crystal	symmetry	case	theory	calculated minimum direct band gap [eV]
AlGaCu2S4	I-4	[110] axis strained by +3%, remaining dimensions unchanged	DFT-PBEsol	1.091